First-principles data

Calculations on Ca5Bi3Ti3Ta5O28 in P1 with r2SCAN yield a magnetic moment of 0.00 μB per atom.
Calculations on the zinc cobalt sulfide ZnCo3S4 in P3m1 with r2SCAN yield a magnetic moment of 0.00 μB per atom.
With HSE06, we obtain for the gallium selenide GaSe3 in P-1 a magnetic moment of 0.00 μB per atom.
Calculations on Ti2PoO6 in C2 with HSE06 yield a magnetic moment of 0.00 μB per atom.
Calculations on the bismuth tin telluride BiSn2Te3 in Cmcm with vdW-DF-cx yield a magnetic moment of 0.00 μB per atom.
With r²SCAN+U, we obtain for the lithium iron fluoride LiFe2F7 in P21/c a magnetic moment of 0.00 μB per atom.
Calculations on the magnesium nickel oxide Mg4NiO5 in I4/mmm with r²SCAN+U yield a magnetic moment of 0.00 μB per atom.
With r²SCAN+U, we obtain for the calcium cerium copper oxide CaCeCu2O4 in C2/m a magnetic moment of 0.00 μB per atom.
With vdW-DF-cx, we obtain for Os2O3Br4 in Pmmm a magnetic moment of 0.00 μB per atom.
With r²SCAN+rVV10, we obtain for B3ON2F in P21 a magnetic moment of 0.00 μB per atom.
With r²SCAN+U, we obtain for aluminum vanadate (AlVO4) in C2/m a magnetic moment of 0.00 μB per atom.
Calculations on SrNi6Al6TiO18 in R-3 with r²SCAN+U yield a magnetic moment of 0.00 μB per atom.
Calculations on SbBrF2 in Pca21 with r²SCAN+D4 yield a magnetic moment of 0.00 μB per atom.
With r2SCAN, we obtain for ZrGeAs in P4/nmm a magnetic moment of 0.00 μB per atom.
Calculations on the palladium platinum selenide PdPtSe2 in Pmmm with r²SCAN+rVV10 yield a magnetic moment of 0.00 μB per atom.
With r2SCAN, we obtain for Li3B4C4 in P2/m a magnetic moment of 0.00 μB per atom.